3R-cuprous ferrite by PBEsol+DMFT → maximum long-time d-shell magnetic moment in the paramagnetic phase 4.741 Bohr magnetons, maximum equal-time d-shell moment 4.765 Bohr magnetons
W2Mo (Cmcm, no. 63) by PBEsol+DMFT → maximum long-time d-shell magnetic moment in the paramagnetic phase 0.071 Bohr magnetons, maximum equal-time d-shell moment 1.715 Bohr magnetons, quasiparticle mass enhancement 1.033
Ta5Nb3N6 (C2/m, no. 12) by PBEsol+DMFT → maximum long-time d-shell magnetic moment in the paramagnetic phase 0.082 Bohr magnetons, maximum equal-time d-shell moment 1.632 Bohr magnetons, quasiparticle mass enhancement 1.032
Lu3MoO (R-3c) by PBEsol+DMFT → maximum long-time d-shell magnetic moment in the paramagnetic phase 0.229 Bohr magnetons, maximum equal-time d-shell moment 1.843 Bohr magnetons, quasiparticle mass enhancement 1.142
TiW2Al5 (P4/mmm, no. 123) by PBEsol+DMFT → maximum long-time d-shell magnetic moment in the paramagnetic phase 0.156 Bohr magnetons, maximum equal-time d-shell moment 1.579 Bohr magnetons, quasiparticle mass enhancement 1.058
WIrCo2 (Cmcm, no. 63), +1.6% biaxial strain in the (010) plane, other dimensions held by PBEsol+DMFT → maximum long-time d-shell magnetic moment in the paramagnetic phase 0.294 Bohr magnetons, maximum equal-time d-shell moment 1.483 Bohr magnetons, quasiparticle mass enhancement 1.478
Co2NiAg (P21/m) by PBEsol+DMFT → maximum long-time d-shell magnetic moment in the paramagnetic phase 1.186 Bohr magnetons, maximum equal-time d-shell moment 1.706 Bohr magnetons, quasiparticle mass enhancement 3.111
ScRu2GeSi (I4mm, no. 107) by PBEsol+DMFT → maximum long-time d-shell magnetic moment in the paramagnetic phase 0.069 Bohr magnetons, maximum equal-time d-shell moment 1.425 Bohr magnetons, quasiparticle mass enhancement 1.083
CoAgInSb (Pmn2_1, no. 31), on the lattice of CoNiInSb by PBEsol+DMFT → maximum long-time d-shell magnetic moment in the paramagnetic phase 0.140 Bohr magnetons, maximum equal-time d-shell moment 1.313 Bohr magnetons, quasiparticle mass enhancement 1.270
SrCaNi4F12 (C2/m), +1% biaxial strain in the (001) plane by PBEsol+DMFT → maximum long-time d-shell magnetic moment in the paramagnetic phase 1.935 Bohr magnetons, maximum equal-time d-shell moment 1.951 Bohr magnetons
CrCu2ZnN (P4/mmm, no. 123), -4.5% biaxial strain in the (001) plane, other dimensions held by PBEsol+DMFT → maximum long-time d-shell magnetic moment in the paramagnetic phase 1.967 Bohr magnetons, maximum equal-time d-shell moment 2.671 Bohr magnetons, quasiparticle mass enhancement 3.909
L12 TiCo3 (Pm-3m, no. 221) by PBEsol+DMFT → maximum long-time d-shell magnetic moment in the paramagnetic phase 0.330 Bohr magnetons, maximum equal-time d-shell moment 1.617 Bohr magnetons, quasiparticle mass enhancement 1.629
Co3Pt7 (C2/m, no. 12) by PBEsol+DMFT → maximum long-time d-shell magnetic moment in the paramagnetic phase 1.571 Bohr magnetons, maximum equal-time d-shell moment 1.896 Bohr magnetons, quasiparticle mass enhancement 2.917
CrMnSb2O8 (Cmmm, no. 65) by PBEsol+DMFT → maximum long-time d-shell magnetic moment in the paramagnetic phase 3.880 Bohr magnetons, maximum equal-time d-shell moment 3.953 Bohr magnetons
TiAlBr6 (R-3, no. 148) by PBEsol+DMFT → maximum long-time d-shell magnetic moment in the paramagnetic phase 1.004 Bohr magnetons, maximum equal-time d-shell moment 1.452 Bohr magnetons
Mn3AuN (P-4m2, no. 115), -1.5% biaxial strain in the (110) plane by PBEsol+DMFT → maximum long-time d-shell magnetic moment in the paramagnetic phase 3.553 Bohr magnetons, maximum equal-time d-shell moment 3.717 Bohr magnetons
LaNi (Cmcm, no. 63), +1% biaxial strain in the (001) plane by PBEsol+DMFT → maximum long-time d-shell magnetic moment in the paramagnetic phase 0.035 Bohr magnetons, maximum equal-time d-shell moment 1.006 Bohr magnetons, quasiparticle mass enhancement 1.131
TiPt2Al4 (R-3m, no. 166), -1.5% biaxial strain in the (11-20) plane by PBEsol+DMFT → maximum long-time d-shell magnetic moment in the paramagnetic phase 0.602 Bohr magnetons, maximum equal-time d-shell moment 1.744 Bohr magnetons, quasiparticle mass enhancement 1.389
FeCo2Ni (P4/mmm, no. 123) by PBEsol+DMFT → maximum long-time d-shell magnetic moment in the paramagnetic phase 2.071 Bohr magnetons, maximum equal-time d-shell moment 2.493 Bohr magnetons
MnP-type nickel germanide, +2.4% shear strain between [100] and [001] by PBEsol+DMFT → maximum long-time d-shell magnetic moment in the paramagnetic phase 0.019 Bohr magnetons, maximum equal-time d-shell moment 0.986 Bohr magnetons, quasiparticle mass enhancement 1.157
Fe5Si7 (I4mm, no. 107), -3% biaxial strain in the (001) plane, other dimensions held by PBEsol+DMFT → maximum long-time d-shell magnetic moment in the paramagnetic phase 0.310 Bohr magnetons, maximum equal-time d-shell moment 1.628 Bohr magnetons, quasiparticle mass enhancement 1.394
Sc3TiO (Pm-3m, no. 221) by PBEsol+DMFT (remark: not the ground state) → maximum long-time d-shell magnetic moment in the paramagnetic phase 1.064 Bohr magnetons, maximum equal-time d-shell moment 1.921 Bohr magnetons, quasiparticle mass enhancement 1.503
Nb2W3 (R-3m, no. 166) by PBEsol+DMFT → maximum long-time d-shell magnetic moment in the paramagnetic phase 0.000 Bohr magnetons, maximum equal-time d-shell moment 1.705 Bohr magnetons, quasiparticle mass enhancement 1.037
MgTaCo4Ga2 (P4/mmm, no. 123), +0.75% uniaxial strain along [110] by PBEsol+DMFT → maximum long-time d-shell magnetic moment in the paramagnetic phase 0.292 Bohr magnetons, maximum equal-time d-shell moment 1.400 Bohr magnetons, quasiparticle mass enhancement 1.579
BaCuO6I (P312, no. 149) by PBEsol+DMFT → maximum long-time d-shell magnetic moment in the paramagnetic phase 1.626 Bohr magnetons, maximum equal-time d-shell moment 1.709 Bohr magnetons
TiCo2Al (P4/mmm, no. 123), on the lattice of MnCo2Al by PBEsol+DMFT → maximum long-time d-shell magnetic moment in the paramagnetic phase 0.236 Bohr magnetons, maximum equal-time d-shell moment 1.599 Bohr magnetons, quasiparticle mass enhancement 1.459
Hf2Ir2Co2InSi (P-4m2, no. 115) by PBEsol+DMFT → maximum long-time d-shell magnetic moment in the paramagnetic phase 0.522 Bohr magnetons, maximum equal-time d-shell moment 1.464 Bohr magnetons, quasiparticle mass enhancement 1.584
RhCo4NiGa2 (R-3m) by PBEsol+DMFT → maximum long-time d-shell magnetic moment in the paramagnetic phase 0.971 Bohr magnetons, maximum equal-time d-shell moment 1.621 Bohr magnetons, quasiparticle mass enhancement 2.609
NiAl4 (I4/m, no. 87), -1.2% biaxial strain in the (001) plane by PBEsol+DMFT → maximum long-time d-shell magnetic moment in the paramagnetic phase 0.057 Bohr magnetons, maximum equal-time d-shell moment 0.988 Bohr magnetons, quasiparticle mass enhancement 1.099
vanadium ditelluride (R3m, no. 160), at 0.5 GPa by PBEsol+DMFT → maximum long-time d-shell magnetic moment in the paramagnetic phase 0.766 Bohr magnetons, maximum equal-time d-shell moment 2.017 Bohr magnetons, quasiparticle mass enhancement 1.765
CaIrPd (Imma) by PBEsol+DMFT → maximum long-time d-shell magnetic moment in the paramagnetic phase 0.021 Bohr magnetons, maximum equal-time d-shell moment 0.627 Bohr magnetons, quasiparticle mass enhancement 1.011
BaVP2 (P4/nmm, no. 129) by PBEsol+DMFT → maximum long-time d-shell magnetic moment in the paramagnetic phase 0.552 Bohr magnetons, maximum equal-time d-shell moment 1.886 Bohr magnetons, quasiparticle mass enhancement 1.398